Computed values

Q: What does r²SCAN (VASP) give for P_Al at the (111) intrinsic stacking fault in Al (No. 225) (remark: not checked against measurements)?
A: The segregation energy (on the site nearest the fault plane, negative if bound) is -0.106 eV.

Q: What does PBEsol on r²SCAN geometries give for Ru-site Ag at the energy barrier top for 1/3[1-100] shear on (0001) in Ru (No. 194) (remark: not checked against measurements; the reference site may not be converged)?
A: The segregation energy (on the site nearest the fault plane, negative if bound) is -0.705 eV.

Task: estimate the r2SCAN meta-GGA result for Te substituting for N at an IDB*-type inversion domain boundary on (10-10) in In1 N1 (No. 186) (q = +1) (remark: not checked against measurements).
Answer: segregation energy (on the site nearest the fault plane, negative if bound) 0.044 eV and segregation energy (on the lowest site near the fault, negative if bound) -0.072 eV

Q: What does HSE06 on r²SCAN geometries (VASP) give for copper interstitial at an intrinsic-type stacking fault with (111) fault plane in In1 Sb1 (No. 216) (q = +1) (remark: not checked against measurements; a relaxation didn't converge; uncertain by about 0.005 eV from the potential step across the fault)?
A: The segregation energy (on the lowest site in the fault, negative if bound, from the side of the polar fault on which the guest's energy is lower) is -0.043 eV.

Task: estimate the PBEsol on r²SCAN geometries result for Zr on Ga's site at the coherent twin boundary on (111) in GaSb (F-43m) (a rotation twin, charge +1) (remark: not checked against measurements).
Answer: segregation energy (on the site nearest the fault plane, negative if bound, from the side of the polar fault on which the guest's energy is lower) -0.114 eV

Task: estimate the PBEsol on r²SCAN geometries result for the molybdenum vacancy at a stacking fault on the (110) plane of Mo1 Si2 (No. 139) (displacement vector 1/4[1-11]) (remark: not checked against measurements).
Answer: segregation energy (on the site nearest the fault plane, negative if bound) 0.316 eV and segregation energy (on the lowest site near the fault, negative if bound) -0.290 eV

Q: What does PBEsol on r²SCAN geometries give for Bi substituting for N at a prismatic stacking fault (PSF) on (11-20) in Al1 N1 (No. 186) (R = 1/2[1-101], q = 0) (remark: not checked against measurements)?
A: The segregation energy (on the site nearest the fault plane, negative if bound) is -1.693 eV.

Q: What does r2SCAN meta-GGA give for Cu-site Ru at the energy barrier top for 1/2[1-10] shear on (110) in Cu (No. 225) (remark: not checked against measurements)?
A: The segregation energy (on the site nearest the fault plane, negative if bound) is 0.227 eV and the segregation energy (on the lowest site near the fault, negative if bound) is 0.015 eV.